Simulation summary

TlV₃Nb₂ (space group Amm2) was studied in optB88-vdW (remark: doubtful: it includes the strain energy of another functional's geometry), where its mixing energy relative to V₅Tl and Nb₅Tl in the Cmmm structure equals 62.05 meV per atom.